Computed values

Pt4NbTa (C2/m); r2SCAN meta-GGA; density 18.46 g/cm³; E_compound − E_competing phases 9 meV/atom; cohesive energy per atom 6.97 eV per atom; D(E_F) 0.50 per eV per atom
NbN (P-62m); DFT (PBEsol); density 7.89 g/cm³; E_compound − E_competing phases 5 meV/atom; D(E_F) 0.15 per eV per atom [experimental value: NbN (δ, cubic, Fm-3m): density 8.3 g/cm³]